First-principles data

BEEF-vdW predicts that AlPb2Zr5 in I4/mcm has a density of states within about 0.4 eV of the Fermi level of 0.980 states/eV per atom. GGA-PBEsol predicts that a neutral Ta vacancy in Ta2Rh3Ni3 in Pmmm (32-atom cell) has a density of states within about 0.4 eV of the Fermi level of 0.824 states/eV per atom, a spin polarisation near the Fermi level of -6.80 % and a largest spin moment on one atom of 0.155 μB. rev-vdW-DF2 predicts that Zr3TiSe8 in R-3m has a density of states within about 0.4 eV of the Fermi level of 0.179 states/eV per atom, a shear modulus (Hill average) of 14.86 GPa, a Young's modulus (Hill average) of 38.69 GPa, an elastic constant C11 of 104.8 GPa, an elastic constant C12 of 23.60 GPa and an elastic constant C13 of 10.48 GPa. HSE06 predicts that an Ag-for-Ta substitution (3-fold site) in NTa in P-62m (1 in 18) has a density of states within about 0.4 eV of the Fermi level of 0.156 states/eV per atom. r2SCAN+D3(BJ)-ATM gives a neutral Cu-site vacancy (site 3 of 3) in AlCu3Ti4 in P4mm (32-atom cell) a density of states within about 0.4 eV of the Fermi level of 0.535 states/eV per atom. r2SCAN+D3(BJ) predicts that Mo2Se8TaW in Imm2 has a density of states within about 0.4 eV of the Fermi level of 0.250 states/eV per atom. r2SCAN+SOC gives a neutral Ru-site vacancy in RuTa2 in Cmcm (36-atom cell) a density of states within about 0.4 eV of the Fermi level of 0.652 states/eV per atom. GGA-PBEsol predicts that a neutral Mn vacancy in ScMn4Al8 in I4/mmm (26-atom cell) has a density of states within about 0.4 eV of the Fermi level of 0.698 states/eV per atom.